First-principles data

Compound  Symmetry  System  Method  Remark  Result  experimental value
tetragonal Sr₂Co₂OSe₂F₂  I4/mmm, #139  under 12 GPa pressure  DFT-r2SCAN  -  unit cell dimension a 3.917 angstrom; lattice constant c 16.34 angstrom; ρ_calc 6.691 g/cm^3; mean NN distance 2.264 angstrom; mean bond length between the Co site and its 2 nearest neighbours 1.958 angstrom  -
tetragonal MgAg₂SnSe₄  P4̄2m, #111  -  DFT-r2SCAN  -  unit cell dimension a 5.933 angstrom; lattice constant c 6.224 angstrom; ρ_calc 5.113 g/cm^3; mean NN distance 2.589 angstrom; minimum first-shell distance around Ag 2.647 angstrom; largest Ag–ligand distance in the first coordination shell 2.647 angstrom  -
tetragonal Mg₄VO₅  I4/m, #87  -  DFT-r2SCAN  not the ground state  unit cell dimension a 6.682 angstrom; lattice constant c 4.245 angstrom; ρ_calc 3.998 g/cm^3; mean NN distance 2.088 angstrom  -
InGaN2  R-3m  +1.6% biaxial strain in the (10-10) plane  DFT-r2SCAN  -  unit cell dimension a 3.130 angstrom; lattice constant c 15.72 angstrom; ρ_calc 7.835 g/cm^3; mean NN distance 2.156 angstrom; minimum first-shell distance around In 2.313 angstrom; largest In–ligand distance in the first coordination shell 2.315 angstrom  -
orthorhombic TiAuAl  Cmcm, #63  -  DFT-r2SCAN  -  unit cell dimension a 4.420 angstrom; unit-cell edge length b 7.652 angstrom; lattice constant c 5.753 angstrom; ρ_calc 9.279 g/cm^3; mean NN distance 2.660 angstrom; mean separation ⟨d⟩ between titanium and its 14 closest neighbors 2.921 angstrom  -
Ta8Al  I4/mmm  -  DFT-r2SCAN  -  unit cell dimension a 9.680 angstrom; lattice constant c 3.426 angstrom; ρ_calc 15.25 g/cm^3; mean NN distance 2.839 angstrom; minimum first-shell distance around Al 2.839 angstrom; largest Al–ligand distance in the first coordination shell 2.839 angstrom  -
Si2C3  I-4m2  -  DFT-r2SCAN  -  unit cell dimension a 2.973 angstrom; lattice constant c 21.32 angstrom; ρ_calc 3.251 g/cm^3; mean NN distance 1.817 angstrom  -
AlB2-type YB2  P6/mmm  -  DFT-r2SCAN  -  unit cell dimension a 3.300 angstrom; lattice constant c 3.864 angstrom; ρ_calc 5.037 g/cm^3; mean NN distance 2.175 angstrom; mean separation ⟨d⟩ between yttrium and its 12 closest neighbors 2.713 angstrom  a = 3.3 Å (AlB2 type), density = 5.07 g/cm³ (AlB2 type, calculated from lattice constants, X-ray density)